Relaxed structures from a DFT study of the etch step (*C)SiH3 + *Si-H → *C-*Si + SiH4(g), where the two that stay were already bonded before the step (SiH4 leaving, with a neighbour's H; once the site has reacted with 2 H2) on 4H-SiC(0001), with one H on each top Si atom

They can include metastable forms, forms that only their symmetry keeps from distorting, and reference structures, such as a clean host or a free molecule. Many lattices were held, and may come from another functional. Learned potentials proposed many of the starting structures, and made any amorphous part.

A slab (48 C, 28 H and 48 Si atoms), relaxed in r2SCAN+rVV10 with the first 36 atoms held:
124
Lattice="10.6518 0 0 -5.3259 9.2248 0 0 0 25" pbc="T T F"
H 0 0 6
H 5.326 0 6
H 2.663 1.537 6
H 7.989 1.537 6
H 0 3.075 6
H 5.326 3.075 6
H -2.663 4.612 6
H 2.663 4.612 6
H 0 6.15 6
H 5.326 6.15 6
H -2.663 7.687 6
H 2.663 7.687 6
C 0 0 7.098
C 5.326 0 7.098
C 2.663 1.537 7.098
C 7.989 1.537 7.098
C 0 3.075 7.098
C 5.326 3.075 7.098
C -2.663 4.612 7.098
C 2.663 4.612 7.098
C 0 6.15 7.098
C 5.326 6.15 7.098
C -2.663 7.687 7.098
C 2.663 7.687 7.098
Si 3.551 0 7.729
Si 8.877 0 7.729
Si 0.888 1.537 7.729
Si 6.214 1.537 7.729
Si -1.775 3.075 7.729
Si 3.551 3.075 7.729
Si 0.888 4.612 7.729
Si 6.213 4.612 7.729
Si -1.775 6.15 7.729
Si 3.551 6.15 7.729
Si -4.438 7.687 7.729
Si 0.888 7.687 7.729
C 3.551 0 9.617
C 0.888 1.536 9.615
C 6.213 1.538 9.619
C -1.776 3.077 9.62
C 3.55 3.074 9.616
C 0.888 4.613 9.616
C 6.215 4.612 9.619
C -1.776 6.149 9.619
C 3.55 6.149 9.616
C -4.438 7.686 9.616
C 0.887 7.688 9.617
C 3.55 9.224 9.616
Si 5.325 0.001 10.246
Si 2.664 1.537 10.245
Si 7.989 1.539 10.245
Si 0.002 3.075 10.242
Si 2.663 4.611 10.246
Si 5.325 6.148 10.246
Si -0.001 6.15 10.247
Si -2.663 7.687 10.248
Si 2.661 7.685 10.241
Si -5.325 9.222 10.241
Si 5.325 3.077 10.252
Si -2.663 4.614 10.261
C 5.323 0 12.135
C 2.664 1.534 12.129
C 7.992 1.539 12.13
C 0.006 3.075 12.124
C 5.323 3.078 12.13
C 2.662 4.611 12.131
C 0.001 6.149 12.131
C 5.322 6.151 12.126
C -2.665 7.688 12.131
C 2.66 7.683 12.127
C -5.324 9.22 12.127
C -2.662 4.617 12.151
Si -0.878 1.537 12.732
Si 1.77 9.217 12.745
Si 4.438 1.542 12.773
Si 1.781 3.071 12.761
Si 7.093 3.087 12.809
Si -0.886 4.611 12.771
Si 4.438 4.611 12.766
Si 1.772 6.144 12.766
Si 7.095 6.152 12.774
Si -0.892 7.683 12.768
Si 4.434 7.683 12.758
Si -3.549 9.222 12.764
C 7.034 2.997 14.631
C 4.41 1.526 14.665
C 9.765 1.531 14.651
C 1.789 3.058 14.655
C -0.786 4.603 14.654
C 4.433 4.607 14.659
C 1.778 6.139 14.662
C 7.037 6.234 14.655
C -0.892 7.684 14.663
C 4.415 7.691 14.651
C -3.568 9.223 14.66
C 1.773 9.189 14.672
Si 7.954 1.563 14.981
H -1.802 4.489 15.038
H 7.446 5.297 15.038
Si 5.309 0.004 15.269
Si 2.654 1.524 15.276
Si 0.029 3.06 15.263
Si 5.343 3.063 15.256
Si 2.665 4.599 15.271
Si 0.009 6.156 15.286
Si 5.291 6.157 15.274
Si -2.668 7.697 15.286
Si 2.663 7.664 15.274
Si 5.315 9.207 15.263
H 10.623 0 16.756
H 7.992 1.364 16.839
H 2.636 1.526 16.769
H 0.013 3.016 16.758
H 5.302 3.053 16.755
H 2.653 4.598 16.764
H 0.014 6.177 16.777
H 5.271 6.163 16.766
H -2.648 7.716 16.778
H 2.668 7.673 16.768
H 0.005 9.223 16.763
H 8.022 3.571 17.819
Si 7.97 2.137 18.159
H 6.715 1.738 18.821
H 9.166 1.671 18.888

A slab (48 C, 24 H and 47 Si atoms), relaxed in r2SCAN+rVV10 with the first 36 atoms held:
119
Lattice="10.6518 0 0 -5.3259 9.2248 0 0 0 25" pbc="T T F"
H 0 0 6
H 5.326 0 6
H 2.663 1.537 6
H 7.989 1.537 6
H 0 3.075 6
H 5.326 3.075 6
H -2.663 4.612 6
H 2.663 4.612 6
H 0 6.15 6
H 5.326 6.15 6
H -2.663 7.687 6
H 2.663 7.687 6
C 0 0 7.098
C 5.326 0 7.098
C 2.663 1.537 7.098
C 7.989 1.537 7.098
C 0 3.075 7.098
C 5.326 3.075 7.098
C -2.663 4.612 7.098
C 2.663 4.612 7.098
C 0 6.15 7.098
C 5.326 6.15 7.098
C -2.663 7.687 7.098
C 2.663 7.687 7.098
Si 3.551 0 7.729
Si 8.876 0 7.729
Si 0.888 1.537 7.729
Si 6.214 1.537 7.729
Si -1.775 3.075 7.729
Si 3.551 3.075 7.729
Si 0.888 4.612 7.729
Si 6.214 4.612 7.729
Si -1.775 6.15 7.729
Si 3.551 6.15 7.729
Si -4.438 7.687 7.729
Si 0.888 7.687 7.729
C 3.552 -0.001 9.617
C 8.877 0 9.617
C 0.888 1.536 9.615
C 6.214 1.538 9.62
C -1.776 3.076 9.619
C 3.551 3.074 9.617
C 0.886 4.612 9.615
C 6.216 4.613 9.621
C -1.775 6.15 9.618
C 3.55 6.15 9.615
C -4.437 7.688 9.616
C 0.888 7.687 9.617
Si 0 -0.001 10.247
Si 2.662 1.535 10.241
Si 0 3.073 10.246
Si 5.327 3.076 10.246
Si 2.66 4.612 10.24
Si 0 6.15 10.248
Si 5.326 6.152 10.241
Si -2.662 7.686 10.248
Si 2.662 7.688 10.247
Si 0.001 9.224 10.247
Si 7.991 1.539 10.253
Si -2.66 4.614 10.26
C 2.66 1.531 12.128
C 7.995 1.537 12.133
C 0.005 3.071 12.125
C 5.327 3.079 12.138
C -2.657 4.617 12.149
C 2.657 4.612 12.125
C 0.002 6.149 12.13
C 5.324 6.157 12.122
C -2.663 7.687 12.13
C 2.66 7.686 12.128
C -5.326 9.223 12.13
C 0.002 9.22 12.136
Si 4.43 1.521 12.743
Si 4.429 4.629 12.727
Si 7.106 0.001 12.777
Si -0.886 1.536 12.768
Si 1.775 3.069 12.76
Si 7.127 3.078 12.807
Si -0.879 4.608 12.775
Si 1.772 6.15 12.766
Si -3.551 6.152 12.773
Si -0.889 7.679 12.77
Si 4.432 7.691 12.763
Si -3.555 9.218 12.767
C 7.071 2.967 14.635
C 4.407 1.511 14.685
C 9.764 1.527 14.657
C 1.79 3.054 14.65
C -0.781 4.595 14.653
C 4.431 4.609 14.651
C 1.783 6.131 14.659
C 7.042 6.231 14.653
C -0.888 7.679 14.662
C 4.418 7.687 14.653
C -3.56 9.22 14.66
C 1.78 9.191 14.667
Si 5.362 3.053 14.877
H -1.796 4.487 15.039
H 7.455 5.299 15.043
Si 2.637 1.523 15.285
Si 7.976 1.532 15.271
Si 0.024 3.045 15.277
Si 2.65 4.59 15.269
Si 0.012 6.148 15.287
Si 5.302 6.168 15.275
Si -2.661 7.696 15.287
Si 2.658 7.669 15.279
Si 0.016 9.203 15.281
Si 5.315 9.216 15.272
H 2.631 1.527 16.774
H 8.006 1.492 16.762
H 0.037 3.032 16.767
H 2.669 4.589 16.759
H 5.27 6.142 16.764
H 0.019 6.174 16.777
H -2.646 7.711 16.777
H 2.669 7.653 16.769
H -0.002 9.21 16.77
H 5.319 9.205 16.763
